crystal  symmetry  case  functional  remark  result
Na3WO4Cl  P4/nmm  P_{O}, 1 in every 16 substituted  WC  -  net spin magnetic moment per cell 1 Bohr magnetons; highest spin magnetic moment among all atomic sites 0.742 Bohr magnetons
YScCS  R3m  (11-20) surface plane, thickness t = 8.9 Å  LDA+SOC  -  N(E) within ~0.2 eV of E_F 0.192 states/eV per atom
ordered Zr0.75Ti0.25Te2  C2/m  neutral V_{Te} (site 1 of 4), 24 atoms/cell  optB88-vdW  -  N(E) within ~0.4 eV of E_F 0.515 states/eV per atom
CoAsO4  Pnc2  neutral V_{O} (next to 1 As and 2 Co), 48 atoms/cell  evGW0@PBEsol  -  theoretical max. energy gap near E_F 1.173 eV; theoretical energy of the lowest unoccupied state relative to the highest occupied state 1.173 eV
NaNiO2  P21/c  (010) surface, 7.5 Å film  HSE  doubtful: it includes the strain energy of another functional's geometry  surface energy σ 1.27 J m⁻²
Cu2HgSiSSe3  Cm  -  GGA-PBEsol  -  E_form -0.32 eV/atom
Ga4NPAs2  P-4m2  neutral N-on-P antisite, 32-atom cell  HSE  -  theoretical max. energy gap near E_F 0.209 eV; theoretical energy of the lowest unoccupied state relative to the highest occupied state 0.209 eV
CoAu8 intermetallic  I4/mmm  (100) surface plane, thickness t = 4.3 Å  GGA-PBEsol  not the ground state  E_vac − E_F 5.23 eV
Sr2ZnO3 (strontium zinc oxide)  Immm  S_{O} (next to 1 Zn), 1 in every 15 substituted  r²SCAN  -  substitutional energy 2.22 eV
HfCr3Ge2 (hafnium chromium germanide)  P63/mmc  -  GGA-PBEsol  doubtful  lattice parameter a 3.993 Å; lattice parameter c 12.54 Å
MgMnAu14 intermetallic  P4/mmm  neutral Mg_{Au} (site 2 of 5), 32 atoms/cell  r²SCAN  -  average displacement of first-nearest-neighbor atoms away from the defect site -0.029 Å; max. displacement of host atoms 0.029 Å
ordered Hf0.5Ti0.5TaSe4  Cm  2D sheet, 2-layer slab  HSE06+D3(BJ)  -  E_vac − E_F 5.06 eV
Ca2Sc2Sb2P  I4/mmm  (100) surface plane, thickness t = 9.7 Å  r²SCAN  -  surface energy σ 0.63 J m⁻²
Sr3Au2In7 intermetallic  C2/m  -  GGA-PBEsol  -  volume per atom 25.9 Å³/atom
Cu3AsSe4  P-43m  -  GGA-PBEsol  -  N(E) within ~0.4 eV of E_F 0.445 states/eV per atom
SiGe  R3  neutral Ge vacancy (site 3 of 4), 48-atom cell, Si-rich  LDA  doubtful: it includes the strain energy of another functional's geometry  E_f 2.79 eV
ordered CaRh2In0.5Ga1.5  P-4m2  -  r²SCAN+SOC  -  N(E) within ~0.4 eV of E_F 0.385 states/eV per atom
ordered Mg0.25Cd0.5Zn0.25O  P3m1  neutral V_{Cd} (site 3 of 4), 48 atoms/cell  r²SCAN  doubtful: the moment doesn't fit the electron count, so bands are partly filled on this k-mesh  net spin magnetic moment per cell 1.724 Bohr magnetons; highest spin magnetic moment among all atomic sites 0.409 Bohr magnetons
NiPd7B4 (nickel palladium boride)  Cm  -  BEEF-vdW  doubtful: the cell and its end members may not have kept one structure  excess enthalpy over a mechanical mixture of Pnnm Pd2B and Pnnm Ni2B 32.29 meV per atom
Li3Ba2NbN4 (lithium barium niobium nitride)  C2/c  -  PET-OMAD-S (machine-learned potential)  -  E_form -0.90 eV/atom
KNaCdSnS4  I-4  -  SCAN+rVV10  -  theoretical electronic band gap 2.43 eV
ScNi7  P-6m2  neutral Ni vacancy (site 2 of 3), 24-atom cell  GGA-PBEsol  -  average displacement of first-nearest-neighbor atoms away from the defect site -0.020 Å; max. displacement of host atoms 0.276 Å
Mg2RhIn3 intermetallic  Pmma  -  r²SCAN+D3(BJ)-ATM  -  N(E) within ~0.4 eV of E_F 0.312 states/eV per atom
MgTiO3 perovskite  Pnma  -  GGA-PBEsol  -  directionally averaged hole effective mass (harmonic mean) 0.706 m0